DFT results

With rev-vdW-DF2, we obtain for the reaction NH3* → NH2* + H* on Mo(110) precovered with 1.8 CH2CHCH2 per nm² (1.12 nm² cell) (remark: not checked against measurements) a reaction energy for separately adsorbed reactants and products of -0.98 eV. With optB88-vdW//rev-vdW-DF2, we obtain for Ru(0001): SiHOC(CF<sub>3</sub>)(CHC(CF<sub>3</sub>)(O))* -> SiOC(CF<sub>3</sub>)(CHC(CF<sub>3</sub>)(O))* + H* (remark: not checked against measurements) a reaction energy for separately adsorbed reactants and products of -0.25 eV.